Calculated properties

CaInBi4 (space group Cmcm) was studied in r2SCAN+rVV10, where its quadrupole coupling size (In) equals 197 MHz and its highest NQR line (In) equals 32.2 MHz.
CrPd5 (space group P-62m) was studied in r2SCAN, where its shear modulus equals 38.5 GPa, its Young's modulus equals 107 GPa, its Poisson ratio equals 0.39, its density equals 10.9 g/cm³, its hydrostatic bulk modulus equals 170 GPa and its universal anisotropy index equals 0.86.
Within r2SCAN+rVV10, SnO (space group I4/m) is found to have an energy above hull of 162 meV/atom, a cohesive energy of 4.46 eV/atom, a density of 5.23 g/cm³ and a formation energy with spin-orbit coupling of -1.291 eV/atom. In the lab, SnO (P4/nmm) shows a cohesive energy of 837.1 kJ/mol (enthalpy of atomisation at 298.15 K) and a formation enthalpy of -68.4 kcal/mol (single crystal, 298 K). In the lab, SnO (cubic or tetragonal) shows a density of 6.446 g/cm³.
Within r2SCAN+U+rVV10, TlNiBr3 (space group Pnma) is found to have an electrons per atom (filled shells, Tl 6s) of 1.9, a band centre from the valence band top (filled shells, Tl 6s) of -3.74 eV, an electrons per atom (filled shells, Tl 6p) of 0.9, an electrons per atom (filled shells, Ni 3d) of 8.3, a band centre from the valence band top (filled shells, Ni 3d) of -4.08 eV and an electrons per atom (filled shells, Br 4p) of 5.4.